Relaxed structures from a DFT study of GaAlAs2 (P-4m2) with Mg on 12.5% of the Al sites (1.4×10²¹ cm⁻³); ordered alloy, periodic array of neutral dopants, at the undoped r2SCAN lattice

They can include metastable forms, forms that only their symmetry keeps from distorting, and reference structures, such as a clean host or a free molecule. Many lattices were held, and may come from another functional.

A doped cell (Al7Ga8MgAs16), relaxed in r2SCAN on the undoped crystal's lattice:
{"group": "I-42m", "cell": {"a": 11.354, "c": 11.338}, "sites": [["Al", "2a", 0, 0, 0], ["Al", "4c", 0, 0.5, 0], ["Al", "8i", 0.2491, 0.2491, 0.0021], ["As", "8i", 0.1238, 0.1238, 0.1255], ["As", "8i", 0.1295, 0.1295, 0.6292], ["As", "16j", 0.1237, 0.374, 0.3766], ["Ga", "16j", 0.0021, 0.2509, 0.7509], ["Mg", "2b", 0, 0, 0.5]]}
